NaScAt$_4$ [P2/m] / r2SCAN shifted to the HSE06 gap with spin–orbit coupling / n (E ∥ b, λ = 589 nm) 2.48 / refractive index at 589 nm in a direction 40° from the a axis 2.57 / n(589 nm) at 41° from c 2.82